Compound	Case	Functional	Remark	Arrhenius E_a for molecular desorption at 400 °C [eV]	log10 of the molecular desorption rate constant in s⁻¹ at 250 °C	log10 of the molecular desorption rate constant in s⁻¹ at 400 °C	log10 of the molecular desorption rate constant in s⁻¹ at 550 °C
monoclinic HfO2(001) after amination to coverages of 3.8 nm⁻² bridging NH2 and 3.8 nm⁻² bridging OH	MoO2Cl2 adsorbed on a full inhibitor layer of aniline (bound by aniline + NH2* → C6H6N* + NH3; 3.8 per nm²), less one molecule per cell,, simulation cell cross-section 1.06 nm²	transition-state theory on optB88-vdW//r²SCAN+rVV10	not checked against measurements; the slab has a lower form; with estimated vibrations	1.37	5.4	8.4	10.2